Calculated properties

## BeTe in F-43m, in shear on (111) along [11-2], other stresses relaxed
DFT-r2SCAN results
length of the most stretched Be–Te bond at 17.5% shear strain: 2.485 angstrom
length of the most stretched Be–Te bond at 21% shear strain: 2.497 angstrom
length of the most stretched Be–Te bond at 24.5% shear strain: 2.512 angstrom
length of the most stretched Be–Te bond at 28% shear strain: 2.528 angstrom
length of the most stretched Be–Te bond at 31.5% shear strain: 2.546 angstrom
length of the most stretched Be–Te bond at 35% shear strain: 2.566 angstrom